Compound & Symmetry & Case & Method & Remark & Frequency of the lowest Γ-point optical mode (negative values denote imaginary frequencies) [cm⁻¹] \\
\hline
NbAs & #109 & - & GGA-PBE & - & 144.6 \\
ZnCoNiO$_{4}$ & #74 & - & PET-OMat-S (machine-learned potential) & - & -128.2 \\
BaS & #194 & uniaxial strain ∥ [1$\bar{1}$00]: +1.6% & PBE+D3 & - & 47.85 \\
MnFe & #123 & -4.5% equibiaxial strain in (100) & GGA-PBEsol & doubtful & 172.3 \\